Crystal & System & Method & Largest C-Ru-F angle [degrees] & F-Ru-F angle [degrees] \\
\hline
gaseous RuF2(CO)4⁺ & doublet, cation of: tetracarbonyldifluororuthenium & ωB97X-D3(BJ) & 176 & 99 \\
gaseous RuF2(CO)4 & name: tetracarbonyldifluororuthenium & ωB97X-D3(BJ) & 176 & 88 \\